Computed values

When a (0001) slab of shandite-type Rh3Sn2S2 (top layer Sn, then S) is calculated with DFT-r2SCAN, the work function Φ is 4.4 eV.